Ir2B2O (space group I4/mmm) by DFT (PBE) => volume 14.0 Å3/atom
SnSe, doped with 10^20.2 cm⁻³ Li, grown at 450 °C with anion share 1 by VASP (PBEsol with hybrid band edges) => log10 of the hole concentration in cm⁻³ 20.16, acceptor ionisation energy 0.00087 eV, thermodynamic supersaturation 0.192 eV
AgW2N3 (space group P63/mmc) by the learned potential PET-MAD, at its own relaxed structure and not DFT's => volume V after geometry optimisation with a machine-learned force field 11.55 Å3/atom, formation energy ΔEf with structures relaxed and evaluated by a machine-learned interatomic potential -0.284 eV/atom, energy relative to competing phases from a machine-learning potential at its own optimized geometries 123 meV per atom
BaPtF6 (space group R-3) by r2SCAN meta-GGA => magnetization M 0.00 μB per atom